| compound | space group | theory | remark | formation energy from the elements [eV atom⁻¹] |
|---|---|---|---|---|
| AcRbSeTe | R3m | r2SCAN+D3(BJ) | doubtful: it includes the strain energy of another functional's geometry | -1.94 |
| Cs2RbZn3H9 | R-3m | DFT (LDA) | doubtful: it includes the strain energy of another functional's geometry | -0.28 |
| PdAl2F6 | Fm-3m | DFT-PBEsol | - | -1.23 |
| Mg3Cd2ZnTe6 | P3m1 | r2SCAN+D3(BJ)-ATM | - | -0.77 |
| TaLa2NaS6 | P21/c | DFT (LDA) | doubtful: it includes the strain energy of another functional's geometry | -1.73 |
| AgScBa2O4 | P4/mmm | hybrid DFT (HSE06) | - | -2.60 |
| Ag2Zn2In2Se3S3 | P1 | SevenNet-0+D3(BJ) (machine-learned potential) | - | -0.52 |
| AuSH | P-1 | PET-OMat-S (machine-learned potential) | doubtful: it includes the strain energy of another functional's geometry | -0.07 |
| SnSi4GeC4 | Cm | N12 | - | 0.19 |
| ordered Cs0.5K0.5PO2 | C2 | r2SCAN+D3(BJ) | doubtful: it includes the strain energy of another functional's geometry | -1.83 |
| AlInCdSe3Te | P1 | MACE-MPA-0 (machine-learned potential) | - | -0.64 |
| Ca2Sb | P4/nmm | vdW-DF-cx | doubtful: it includes the strain energy of another functional's geometry | -0.88 |
| tantalum diphosphide (TaP2) | C2/m | DFT (LDA) | doubtful: it includes the strain energy of another functional's geometry | -0.77 |
| Ba2AsI | R-3m | PET-OMAD-S (machine-learned potential) | - | -1.51 |
| GaZn2LiSe4 | I-42m | DFT (r2SCAN) | - | -0.95 |
| FeTi2H2 | I4/mmm | DFT (r2SCAN) | - | -0.36 |
| InB3As2Sb2 | P-4m2 | hybrid DFT (HSE06) | - | 0.22 |
| ordered Cs0.75Rb0.25O | C2 | DFT (LDA) | - | -1.21 |
| Ga2Si2S3O3 | P1 | DFT-PBEsol | - | -1.28 |
| MgPt2 | P-62m | OFR2 | doubtful: it includes the strain energy of another functional's geometry | -0.58 |
| ZnLi7 | Fm-3m | MS0 | - | -0.03 |
| V3W2 | Fmmm | RPA@r2SCAN | - | 0.00 |
| ordered W0.25Mo0.75SSe0.5Te0.5 | P3m1 | r2SCAN+D3(BJ) | - | -0.72 |
| Ta2Ru3C2N3 | P3m1 | DFT (r2SCAN) | - | 0.04 |